First-principles data

Compound	Symmetry	System	Functional	Remark	Result
Ga2Al2PAs3	Pmm2	-	GGA-PBEsol	-	calculated widest gap near the Fermi level 1.116 eV; calculated gap between filled and empty levels 1.116 eV
Cs2Zn2STe2	No. 12	-	r²SCAN	-	hole mass (harmonic mean over directions) 0.591 m_e
TiTa2Mo	No. 71	Sn(Ta) center, 1 in 18	SOGGA11	doubtful: it includes the strain energy of another functional's geometry	substitution energy -0.27 eV
YScAu2Ge2(11-20)	No. 156	8.7 Å film	r²SCAN	-	ionization potential 4.00 eV